{"formula": "Ag3Cu", "case": "(110) film, about 8 Å thick ({100} on the underlying cubic axes), with Cd for the outermost Ag", "xc": "N12", "remark": "doubtful", "density of states within about 0.2 eV of the Fermi level [states/eV per atom]": 0.265}
{"formula": "NbRhCo4", "sg": "F-43m, #216", "case": "neutral Co vacancy (VCo), 24-atom supercell, elemental reference states", "xc": "HSE06", "remark": "doubtful: it includes the strain energy of another functional's geometry", "formation energy [eV]": 0.40}
{"formula": "LaCu2GeSi", "sg": "I4mm, #107", "case": "substitutional Al on the Si site (AlSi), 1 in every 5 substituted", "xc": "PBEsol", "substitution energy [eV]": 0.63}
{"formula": "SrCa4O5", "sg": "C2/m, #12", "case": "substitutional P on the O site (PO) (next to 4 Ca and 2 Sr), 1 in every 15 substituted", "xc": "PBEsol", "substitution energy [eV]": 7.14}
{"formula": "(0001) CrSi2-type tantalum digermanide surface", "case": "film 9.0 angstroms in thickness", "xc": "PBEsol", "work function [eV]": 4.41}
{"formula": "D022 niobium trialuminide", "sg": "I4/mmm, #139", "case": "substitutional Na on the Al site (NaAl) (site 2 of 2), 2.08% Na doping", "xc": "r2SCAN-L", "density of states within about 0.4 eV of the Fermi level [states/eV per atom]": 0.238}
{"formula": "Co3Al4", "sg": "C2/m, #12", "xc": "r²SCAN", "volume [Å³/atom]": 12.6}
{"formula": "Ta2NbMoB4", "sg": "Amm2, #38", "xc": "r²SCAN", "reflectance at 589 nm [%]": 54.79, "refractive index at 589 nm": 3.109, "refractive index at 193 nm": 2.195}
{"formula": "TaWN2", "sg": "Cmc21, #36", "xc": "HISS", "computed band gap [eV]": 0.00}
{"formula": "ScTiCo4Ga6", "sg": "Amm2, #38", "xc": "PBEsol", "transverse speed of sound in a polycrystal [km/s]": 2.357, "elastic Debye temperature [K]": 328.4}
{"formula": "niobium(IV) oxide (NbO2)", "sg": "P21/c, #14", "case": "(001) surface, film 10.1 angstroms in thickness", "experiment": "bulk NbO2 (I41/a): band gap = 0.88 eV", "xc": "HSE12s", "computed band gap [eV]": 1.36}
{"formula": "Ni2Al9", "sg": "P21/c, #14", "case": "neutral Al-on-Ni antisite defect (AlNi), 44-site supercell, μ_Al at the Al-rich limit", "xc": "PBEsol", "formation energy [eV]": 1.21}